First-principles data

| Formula | Symmetry | System | Method | Remark | Result |
|---|---|---|---|---|---|
| OH- and NH-terminated β-Si₃N₄(0001) (6.0 OH/nm², 6.0 NH/nm²) | - | tetrakis(ethylmethylamido)hafnium adsorbed, 1.50 nm² supercell | ωB97M-V//r2SCAN+rVV10 | not checked against measurements; the slab has a lower form | ΔE_ads for the molecularly adsorbed state (negative = stable) -1.12 eV |
| N atom at an interstitial site inside a suspended 2H-MoS₂ monolayer | - | - | HSE06 | the same atoms are lower as another defect; not checked against measurements | binding energy of the free neutral atom to the sheet (positive if bound) 0.64 eV |
| gas-phase reaction GeCl3(NEt2) → GeHCl3 + EtN=CHMe | - | - | PBE0-D3(BJ) | not checked against measurements | ΔH‡ (298 K), one step 262.0 kJ mol⁻¹; one-step entropy change on activation at 298 K and 1 bar -6 J/(mol K) |
| gas-phase ion-pair formation e⁻ + GeCl2(NCMe) → GeCl2⁻ + MeCN⁺ + e⁻ | - | NCMe: acetonitrile | r2SCAN-D4//ωB97X-D3(BJ) | not checked against measurements | 0 K thermochemical limit for the reaction 10.64 eV |
| monoclinic ZrO2 | P21/c | Cd on Zr's site, charge 0, atom: Cd with 6 O at 2.15 to 2.43 Å, part of the defect | r2SCAN | - | Cd Bader charge q (ground state) 1.34 e |
| freestanding (101)-oriented tetragonal HfO₂ (P42/nmc) thin film with a thickness of 4 cation layers | - | indices defined for lattice constants 3.6, 3.6, 5.2 Å, nothing adsorbed | HSE06 on r2SCAN+rVV10 geometries | not checked against measurements | surface energy γ (mean of both faces) 1.20 J m-2; relative energy with the bulk monoclinic (P21/c) phase set to zero 572.5 meV per cation; parent bulk phase energy with the monoclinic (P21/c) bulk set to zero 154.7 meV per cation; absolute difference in E_vac between the top and bottom surfaces 0.00 eV |
| O interstitial in amorphous In-Ga-Zn-O (In:Ga:Zn = 1:2:1) | - | defect with q = -1, O coordination: 2 × Ga (1.83, 1.92 Å) + 1 × Zn (2.08 Å) | r2SCAN | a learned potential made the glass | q_Bader of that O -1.29 e |
| Zn solute at the (101̄2)[12̄10] symmetrical tilt grain boundary in hcp Ru | - | area per solute atom of 0.69 nm² | PBEsol | the same calculation in r2SCAN missed its lab check | min E_seg vs. substitutional solute in bulk Ru (E_seg < 0: segregation favored) -0.59 eV |
| wurtzite gallium mononitride | P6₃mc | point defect Hᵢ, most stable configuration of each charge state | HSE06 | not checked against measurements | min eig(Pij), elastic dipole tensor, q = -1, EF − E_VBM = 0 (positive for expansion) 2.9 eV; middle eigenvalue of the elastic dipole tensor, charge state -1, EF at the valence band maximum (positive for lattice expansion) 2.9 eV; largest principal value of the elastic dipole tensor in charge state -1 with the Fermi level at the VBM (positive for lattice expansion) 8.7 eV |
| F on O's site in amorphous InGaZnO4 of low density (4.75 g/cm³) | - | at an O site originally bonded to Ga at 1.82 Å, In at 2.07 Å, In at 2.17 Å, Fermi level at the conduction band minimum, against ½F2 and ½O2 | r2SCAN | a learned potential made the glass; not checked against measurements; one site in one model | formation energy in charge state +1 -0.69 eV |
| reaction Cu(iPr-amd)* → Cu(CH3CH(CH2)NC(CH3)NCH(CH3)CH3)* + H* on Al-terminated θ-CuAl2(001) precovered with 21.9 Cu per nm² | - | 1.83 nm² cell, iPr-amd: N,N'-diisopropylacetamidinate | r2SCAN+rVV10//rev-vdW-DF2 | the same calculation in rev-vdW-DF2 missed its lab check on clean surfaces' barriers; the surface itself rearranges; counts from the reactant's rearranged layer; the top may be too high, as its layer is in a higher form than the reactant's; the layer is metastable; the clean surface was searched harder than the layer | transition-state energy relative to that on the clean surface, both referenced to the gas phase -0.93 eV |
| MoO(NH2)Cl adsorbed on Mo/N-terminated β-Mo2N(001) | - | - | rev-vdW-DF2 | - | net Bader charge of the adsorbate -0.98 e; work function change upon adsorption at one adsorbate per 1.08 nm² 0.11 eV; top harmonic vibrational frequency of the adsorbed species 3440 1/cm |
| Cu(111) (clean surface) | - | reaction CH3S* → CH3* + S* at a full inhibitor layer of methanethiol (bound by MeSH → CH3S* + ½ H2; 6.1 per nm²), 1.48 nm² supercell | r2SCAN+rVV10 | this method missed its lab check on layers' densities and losses; other bonds change too; the products may lie far above their lowest places | reaction energy to the adsorbed products 0.41 eV |
| H atom transfer from adsorbed SiHI₂ to the Si-terminated Mo₃Si(110) surface, leaving SiI₂* | - | - | r2SCAN+rVV10//rev-vdW-DF2 | not checked against measurements | reaction energy relative to isolated adsorbed species, without coadsorbate interactions 0.27 eV |
| splitting of a free PtCl₄ molecule into neutral PtCl₃ and Cl fragments | - | - | r2SCAN-D4//ωB97X-D3(BJ) | not checked against measurements | bond dissociation energy D_0 2.25 eV |
| N vacancy near the SiO₂/Si₃N₄ interface | - | distance to interface 1 = 3.1 Å, in a-Si₃N₄, Si coordination number 3 | HSE06 | one site in one model; the glass itself may hold the carrier; this method missed its lab check | Fermi level above the amorphous Si₃N₄ VBM at which charge states +3 and +1 have equal formation energy 0.39 eV; trap level (+3/+1) below EC of a-Si₃N₄ 4.06 eV; Fermi level above the amorphous SiO₂ VBM at which charge states +3 and +1 have equal formation energy 2.80 eV; trap level (+3/+1) below EC of a-SiO₂ 4.67 eV |
| [Au(H₂O)₄]³⁺(aq) ⇌ [Au(OH)(H₂O)₃]²⁺(aq) + H⁺(aq) | - | - | ωB97M-V/C-PCM//B3LYP-D4 with no outer waters and a literature proton hydration energy | the same calculation in ωB97M-V/SMD missed its lab check | negative base-10 logarithm of the acid dissociation constant at 25 °C -31.8 |
| Chevrel-phase Mo₆SnSe₈ | - | after r2SCAN structural relaxation | LAK + Boltzmann transport with a constant mean free path | the same calculation in r2SCAN missed its lab check; the mean Hall coefficient's sign depends on the scattering that is assumed | 295 K ordinary Hall coeff. (low field, B along a, − for electrons, + for holes) 4.47 ×10⁻¹⁰ m³/C; ordinary weak-field Hall coefficient at 295 K with the field along the c axis (negative for electron-like carriers) -2.45 ×10⁻¹⁰ m³/C; ordinary ⟨RH⟩ (295 K, B → 0, orientation average) 2.16 ×10⁻¹⁰ m³/C |
| bare AlN(10-10) | - | Al atom (in AlCl2; bonded to 2 Cl, and to 2 N and Al of the surface) of reacted AlCl3 (split into AlCl2 (on Al and N) and Cl (on Al)), coverage 1.08 per nm² | HSE06 ΔSCF on r2SCAN+rVV10 geometries | its lab check passed, but had no case like this; other products may be lower | Al 2p3/2 chemical shift referenced to the substrate's own Al 2p3/2 line 2.40 eV |
| perovskite-type CaZrO₃ | - | biaxially strained (110) film, ε = +2%, Pnma structure, pseudocubic axes apc ≤ bpc | PBEsol on r2SCAN+rVV10 geometries | this method missed its lab check | ε∞,aa 4.70; clamped-ion permittivity along the b axis 4.70; ε∞ along c 4.65 |
| wurtzite Al₀.₆₇Sc₀.₃₃N alloyed with Zn and Hf at 8.33% and 8.33% of the cation sites, respectively | - | zero stress, one Al₂₄Sc₁₆Hf₄Zn₄N₄₈ special quasirandom structure (SQS) | r2SCAN+rVV10 | this method missed its lab check | ε∞ perpendicular to c 5.37; ε∞,∥ 5.71 |
| an O vacancy with added NH near the interface of amorphous Al2O3 on amorphous InGaZnO4 | - | 6.4 Å into the amorphous InGaZnO4 from interface 1 | r2SCAN | one site in one model; a metastable level in HSE06; the glass itself may hold the carrier; the passivant doesn't stay bonded at the defect; includes a wider rearrangement of the stack; the same calculation in HSE06 missed its lab check | Fermi level above the amorphous InGaZnO₄ VBM at which charge states +4 and +3 have equal formation energy 1.08 eV; Fermi level above the amorphous InGaZnO₄ VBM at which charge states +3 and +2 have equal formation energy 0.97 eV |
| Al3Hf | I4/mmm | interstitial Al, D022 structure | r2SCAN + dilute-defect thermodynamics | not checked against measurements; a host atom left its site as it relaxed | effective E_f of the defect in stoichiometric material at low T 0.97 eV |
| WC-type WC (505̄2) twin boundary | - | - | r2SCAN | - | largest cavity radius, center to nearest nucleus 2.03 Å |